Calculated properties

V_N near the interfaces of SiO2 on polar-terminated Al0.25Ga0.75N, 3.2 Å into the Al0.25Ga0.75N from interface 2, the N face, (000-1), of Al0.25Ga0.75N against SiO2, at a site bonded to 2 Al + 2 Ga, Fermi level at the VBM of Al0.25Ga0.75N, against N2 molecules
functional: HSE06 hybrid DFT
remark: one site in one model; includes a wider rearrangement of the stack; not checked against measurements
formation energy, charge state +3: -1.75 eV
formation energy, charge state +2: -0.49 eV

SiCl3 adsorbed on Ni-terminated δ-Ni2Si(100) (axes b < a < c) precovered with 7.6 O per nm², 1.05 nm² cell
functional: rev-vdW-DF2
remark: this method missed its lab check on clean surfaces; the surface itself rearranges; the layer rearranges into a higher form than its reference, and a lower one may exist; the layer has a lower arrangement that the search missed; may include a further rebuilding of the surface
E_form (ref. HCl(g), SiH4(g), H2(g)): -3.67 eV
weakening of adsorption relative to the clean surface (positive if weaker): 0.30 eV

Pt(111) with adsorbed cyclo-CCCHCHCH
functional: RPBE//rev-vdW-DF2
remark: the same calculation in rev-vdW-DF2 missed its lab check
energy of formation from CH4(g) and H2(g): 7.85 eV

near-interface N_O in an a-HfO2/a-In3GaZn2O8 stack, 2.6 Å into the amorphous In3GaZn2O8 from interface 1, at a site bonded to 3 In + 1 Zn, Fermi level at the VBM of amorphous In3GaZn2O8, against N2 molecules and O2 molecules
functional: HISS
remark: one site in one model; not checked against measurements
formation energy, charge state 0: 5.24 eV
formation energy, charge state -1: 7.08 eV

H interstitial near the a-SiO2/β-Ga2O3(010) interface, 2.1 Å into the β-Ga2O3 from interface 2, bonded to 1 O at charge +1, bonded to 1 O at charge -1, Fermi level at the VBM of β-Ga2O3, against H2 molecules
functional: HISS
remark: one site in one model; not checked against measurements
formation energy, charge state +1: -4.92 eV

ring adsorbate cyclo[CCCH2CHCHCHCHCH] on θ-CuAl2(101) (Al/Cu-terminated)
functional: r2SCAN+rVV10//rev-vdW-DF2
remark: the same calculation in rev-vdW-DF2 missed its lab check
energy of formation from CH4(g) and H2(g): 10.36 eV

H adatom on Si-terminated tetragonal MoSi2(112) at a C6H6 precoverage of 1.8 nm⁻², 1.65 nm² cell
functional: optB88-vdW//rev-vdW-DF2
remark: the same calculation in rev-vdW-DF2 missed its lab check on clean surfaces; an adsorbed state may be short-lived
formation energy with H2(g) as the reference state: -0.38 eV

Ru(acac) adsorbed on Al/Ru-terminated RuAl(110), acac: acetylacetonate
functional: optB88-vdW//rev-vdW-DF2
remark: the same calculation in rev-vdW-DF2 missed its lab check
reaction energy to form it from solid ruthenium and gaseous CH4, H2O and H2: 4.76 eV

interstitial N2 molecule in a-InGaO with In:Ga = 2:1, at a site beside a void where it rests at charge 0 as an N2 molecule, with N bonded to In at 2.45 Å, and N bonded to no metal, Fermi level at the conduction band minimum, against N2 gas
functional: HISS
remark: a learned potential made the glass; not checked against measurements; without dispersion; one site in one model
formation energy of the defect in the 0 charge state: 0.84 eV

AlH(CH3) adsorbed on the CH3-precovered (7.5 nm⁻²), Al/Ni-terminated NiAl(110) surface, 0.94 nm² cell
functional: rev-vdW-DF2
remark: this method missed its lab check on clean surfaces; the layer rearranges into a lower form than its reference
formation energy with respect to solid Al and gas-phase CH4: -0.27 eV
weakening of adsorption relative to the clean surface (positive if weaker): 0.22 eV

one added water molecule, intact or split into two hydroxyls, in amorphous Ga-Zn oxide (Ga:Zn = 5:1), at a site beside a void where it rests at charge 0 as a whole molecule, with O bonded to Ga at 1.96 Å, Fermi level at the conduction band minimum, against water vapour
functional: HSE06 hybrid DFT
remark: a learned potential made the glass; not checked against measurements, and a related check on crystals missed; without dispersion; one site in one model
formation energy of the defect in the 0 charge state: -1.10 eV

EtCp adsorbed on Ni/Si-terminated NiSi(111) precovered with 1.3 (EtCp) per nm², 1.54 nm² cell
functional: RPBE//rev-vdW-DF2
remark: the same calculation in rev-vdW-DF2 missed its lab check on clean surfaces
energy of formation from CH4(g) and H2(g): 7.56 eV